{"formula": "Si dangling bond back-bonded to three O atoms near the interface of SiO2 on Si0.75Ge0.25(110) strained to Si", "case": "4.3 Å into the amorphous SiO2 from interface 2, total charge 0, reaction: Si-H + NH3 → Si-NH2 + H2", "xc": "r2SCAN", "remark": "one path at one site in one model; an end point may not be fully relaxed; may include a change elsewhere in the stack; more than one step, with one saddle converged; the path dips below its start; the path dips below its end; the reactants have a lower arrangement; only H's modes are counted; not checked against measurements", "zero-point energy correction to the forward activation energy, with hydrogen [eV]": -0.175, "ΔZPE of the forward barrier for D [eV]": -0.124, "ΔE_ZPE,rev (H) [eV]": -0.027, "ZPE correction to the reverse activation energy (D) [eV]": -0.019, "zero-point vibrational energy (ZPVE) correction to the energy of reaction, with H [eV]": -0.147, "change in reaction energy due to zero-point energy, deuterated [eV]": -0.104}
{"formula": "aqueous acid etch step on an oxidized Ti nitride surface (cluster Ti(OH)3-NHTi(OH)3, Ti-N bond hydrolyzed with H3O⁺)", "case": "explicit solvation by 3 extra waters, 1 molar etchant, hydrolytic mechanism", "xc": "r²SCAN-D4/SMD//B3LYP-D4", "remark": "this method missed its lab check; no saddle was found, so a constrained structure stands in for it; includes the metal's uptake of water; the metal may hold too few waters; forms with a further bridge, which can be much lower, were left out", "Gibbs free energy of activation for Ti–N bond cleavage at 25 °C relative to the separated reactants [kJ mol⁻¹]": -14.8}
{"formula": "4H-carborundum", "sg": "No. 186", "case": "Si-on-C antisite complexed with Cl substituting for C (SiC–ClC), 4H polytype, charge +2, Cs symmetry, atom: the defect's Si, with 4 Si as neighbours", "xc": "r2SCAN", "Einstein frequency along the stiffest axis (all other atoms fixed) [cm^-1]": 557, "ν̃_E (intermediate-stiffness axis, all other atoms fixed) [cm^-1]": 534, "single-atom vibrational frequency in the softest direction with all other atoms frozen [cm^-1]": 474}
{"formula": "hydroxylated monoclinic ZrO2(-111) surface (4.5 bridging OH/nm²)", "case": "Br atom (bonded to Hf, and to Zr of the surface; accepting an H bond from O; one of 2 alike) of intact adsorbed HfBr4, coverage = 0.75/nm2", "xc": "HSE06 ΔSCF on r²SCAN+rVV10 geometries", "remark": "not checked against measurements; a bond of the surface opens", "Br 3d5/2 BE shift (reference: Br attached to Hf in HfBr4 vapor) [eV]": -2.45}
{"formula": "amorphous In2O3", "case": "O atom (bonded to 4 In; 3.77 Å from the defect) at two interstitial H from a split H2 (charge 0; as one H on metal and a hydroxyl; the metals nearest to either H are In at 1.7 Å, In at 2.7 Å, In at 2.8 Å, In at 2.9 Å and In at 3.2 Å)", "xc": "HSE06 on r²SCAN geometries", "remark": "such values missed their lab check; a learned potential made the glass; includes a lasting rearrangement of the glass", "¹⁷O quadrupolar coupling constant C_Q [MHz]": -1.86}
{"formula": "SiFN(CH3)2/Mo5Si3(110) (Si-terminated)", "xc": "rev-vdW-DF2", "minimum adsorbate–surface Si–Mo distance [Å]": 2.47, "longest C-N bond length in the adsorbate [Å]": 1.46, "intra-adsorbate N–Si bond length [Å]": 1.72, "intra-adsorbate Si–F bond length [Å]": 1.63}
{"formula": "isolated Ru atom adsorbed on 1L-WSe2 at +1.5% biaxial strain", "xc": "transition-state theory on HSE06//r²SCAN+rVV10 with r²SCAN+rVV10's prefactor", "remark": "the same calculation in r2SCAN+rVV10 missed its lab check on barriers", "surface-diffusion hop rate per path, lowest-barrier direction, 25 °C [s⁻¹]": 0.088, "surface-diffusion hop rate per path, lowest-barrier direction, 100 °C [s⁻¹]": 65, "surface-diffusion hop rate per path, lowest-barrier direction, 250 °C [s⁻¹]": 120000, "surface-diffusion hop rate per path, lowest-barrier direction, 400 °C [s⁻¹]": 7.9e+06}
{"formula": "HCl-modified (3.4 nm⁻²) reconstructed a-Si3N4 surface with NH2 and NH", "case": "recoil ejection of Cl from the surface, kick along the outward normal to the Cl atom, which has no covalent bonds to the surface and lies 1.36 Å below the highest atom, 1.16 nm² cell at 0 K", "xc": "r2SCAN", "remark": "a learned potential made the glass; on a coarse k-mesh that may miss the band edges", "calculated slab band gap before the recoil [eV]": 4.45}
{"formula": "MgZnO2 (Pmc21) with Si replacing 12.5% of the Mg atoms, i.e. 2.6×10²¹ Si atoms per cm³", "case": "atomically ordered alloy, neutral dopants on a regular lattice, r2SCAN cell of the dopant-free crystal, SOC off", "xc": "LAK on r²SCAN geometries", "remark": "the same calculation in HSE06 missed its lab check", "calculated bandgap shift upon doping, measured between the host-like band edges [eV]": -0.148}
{"formula": "hydroxyl-covered m-HfO2(-111) with terminal OH at 2.3/nm², bridging OH at 2.3/nm² and H2O at 2.3/nm²", "case": "C atom (bonded to 3 H and O) of intact adsorbed MeOH, coverage = 0.76/nm2", "xc": "HSE06 ΔSCF on r²SCAN+rVV10 geometries", "remark": "not checked against measurements", "C 1s ΔBE vs. C bonded to 3 H and O in MeOH gas [eV]": -0.44}
{"formula": "amorphous InGaZnO_x (In/Ga/Zn molar ratio 3/2/1)", "case": "O atom (bonded to 2 Ga and 1 Zn; to 2 Ga and 2 Zn without the defect; 3.66 Å from the defect) at interstitial H (charge -1; as a hydroxyl; nearest metals Ga at 2.4 Å, In at 2.8 Å, Zn at 2.9 Å, Zn at 3.0 Å and Ga at 3.6 Å)", "xc": "HSE06 on r²SCAN geometries", "remark": "such values missed their lab check; a learned potential made the glass; it may ionize in a larger cell; metals trap two of the electrons, and in HSE06 such forms are almost never as stable as charge +1; includes a lasting rearrangement of the glass; the sign means little, as η is near 1", "¹⁷O quadrupolar coupling constant C_Q [MHz]": 3.87}
{"formula": "rutile titanium(IV) oxide", "case": "Ir substituting for Ti (IrTi), charge +1, spin 1, about D2h symmetry, nucleus: Ir with 6 O at 1.91 to 1.97 Å, part of the defect and with the most spin", "xc": "PBEsol on HSE06 geometries", "remark": "transition-metal guests' couplings missed their lab check; much of the isotropic part may be the PAW potential's error; the PAW potential made test molecules' isotropic parts too large; the orbital term is left out, and may be large; the isotropic part lacks core polarization", "A_iso(¹⁹³Ir) [MHz]": -46.5}
{"formula": "an O vacancy with added N near the interface of orthorhombic Hf0.5Zr0.5O2(100) on amorphous Al2O3", "case": "0.0 Å into the amorphous Al2O3 from interface 1", "xc": "HSE06", "remark": "one site in one model; shallow levels aren't counted; includes a wider rearrangement of the stack; a more oxidized form may be more stable; its depth differs with its charge", "stable charge state (E_F at VBM of orthorhombic Hf0.5Zr0.5O2) [e]": 5, "q_stable at E_F = E_CBM of orthorhombic Hf0.5Zr0.5O2 [e]": -1}
{"formula": "the reaction Ir(MeCp)(cod)* → Ir(cod)* + (MeCp)* on Ir(111) precovered with 1.2 (MeCp) per nm²", "case": "1.61 nm² cell, cod: 1,5-cyclooctadiene", "xc": "harmonic transition-state theory on rev-vdW-DF2", "remark": "this method missed its lab check on clean surfaces' barriers; the path may rise further; any barrier to entering the layer is left out; only an estimate, as no saddle converged; may be too fast, as any rise to the separated fragments isn't counted", "log10 of the reactive sticking coefficient at 300 °C, neglecting site blocking by the layer": -5.9}
{"formula": "lone Ag atom adsorbed on Ta(110) with both in-plane lattice constants expanded by 1.5%", "xc": "PBEsol", "remark": "the same calculation in r2SCAN+rVV10 missed its lab check on metal adatoms", "ΔE_ads from the free atom (negative = exothermic) [eV]": -3.379}
{"formula": "CO adsorbate on fluorinated MgO(111), σ(bridging F) = 13.1 nm⁻²", "case": "adsorbed without dissociation, 1.09/nm²", "xc": "RPBE-D3//r²SCAN+rVV10", "remark": "not checked against measurements", "E_ads (negative for stable adsorption) [eV]": -0.13}